Simulation summary

hybrid DFT (HSE06) run on InGaZnO4 (space group P2/m), Mn on Ga's site, Ga and Zn ordered in rows, charge 0, spin 2, about Cs symmetry, nucleus: O with 1 Ga at 1.87 Å, 1 Mn at 1.97 Å and 1 Zn at 1.98 Å, 1.97 Å from the atom with the most spin, mean of 2 alike finished: principal ¹⁷O hyperfine value (smallest in size) = -6.26 MHz, principal ¹⁷O hyperfine value (middle in size) = -7.16 MHz, principal ¹⁷O hyperfine value (largest in size) = -8.13 MHz, core-polarization part of the isotropic ¹⁷O hyperfine coupling = 1.27 MHz
rev-vdW-DF2//r²SCAN+rVV10 run on amorphous SiO2 with 4.1 OH/nm², reaction AlMe2(OiPr) → AlC4H10O* + CH3* (AlMe2(OiPr) = isopropoxodimethylaluminium), 1.45 nm² cell (remark: r2SCAN+rVV10 missed its lab check on barriers; one patch of a glass that a learned potential made; the adsorbed and transition states count from slightly different forms of the surface; the slab has a lower form) finished: activation barrier (from the adsorbed state) = 3.55 eV